First-principles data

| Compound | Symmetry | Case | Functional | Ionization potential (IP) [eV] |
|---|---|---|---|---|
| Cd2SnGeAs4 | I-42m | (100) surface, 11.8 Å film | r2SCAN+D3(BJ)-ATM | 5.16 |